Calculated properties

- Al6 Cu1 Ru7 (P4/mmm, tetragonal): r2SCAN density of states within about 0.4 eV of the Fermi level 0.851 states/eV per atom
- C1 Ca1 N1 Ni1 (P4/nmm, tetragonal): TM (remark: doubtful: it includes the strain energy of another functional's geometry) formation energy -0.54 eV/atom
- C4 Co3 Nb1 (Pm-3m, cubic): r2SCAN (remark: doubtful: the cell and its end members may not have kept one structure) energy of mixing from NbC and CoC in the Fm-3m structure 114.1 meV/atom
- Al1 Ge2 O7 Y1 (C2, monoclinic): GW (G0W0 from r²SCAN) calculated widest gap near the Fermi level 6.201 eV, calculated gap between filled and empty levels 6.201 eV
- Hf1 Mo1 O4(100) surface (Cmmm, orthorhombic), 6.7 Å film: r²SCAN+rVV10 net magnetic moment 0.33 μB/atom
- Au1 In1 Sn1 (C2/m, monoclinic): HSEsol density of states within about 0.4 eV of the Fermi level 0.378 states/eV per atom
- Au1 Pt2 (I4/mmm, tetragonal): EAM (force field) volume 16.4 Å³/atom
- triiron silicide (Fm-3m, cubic): PBEsol+DMFT largest lasting moment of a d shell in the paramagnet 2.354 μB, largest instantaneous moment of a d shell 2.616 μB
- Hf1 Mo1 Zn1 Zr1 (F-43m, cubic), neutral H in an interstitial position (H_i), 32-atom cell, from the pure elements: PBEsol formation energy -0.36 eV
- Hf2 Pt2 Se3 Te5 (P1, triclinic), vanadium on the Pt site (site 2 of 2), 1 in 4: SevenNet-l3i5 (machine-learned potential) (remark: doubtful: it includes the strain energy of another functional's geometry) substitution energy 0.04 eV
- Ti4GaC2 (Cmcm), neutral Ga-on-C antisite, 42-atom cell, from the pure elements: HSE06 (remark: doubtful: it includes the strain energy of another functional's geometry) formation energy 3.93 eV
- Au1 La2 Pt2(101) surface (P4/mbm, tetragonal), 12.1 Å film: vdW-DF2 (remark: doubtful) density of states within about 0.2 eV of the Fermi level 0.612 states/eV per atom
- Pd8Zn2Sb (C2/m), (110) surface, 7.7 Å film: r2SCAN calculated band gap 0.00 eV
- Co1 Ru1 Sc6(100) surface (I4/mmm, tetragonal), 11.1 Å film: MACE-MPA-0 (machine-learned potential) surface energy 1.15 J/m2
- Ge2 Pd1 Pt5 Si1 (Cm, monoclinic): HSE06 density of states within about 0.4 eV of the Fermi level 0.157 states/eV per atom
- Ni1 Ru4 Zr5(110) surface (P4/mmm, tetragonal), 6.8 Å film: HSE06 work function 4.19 eV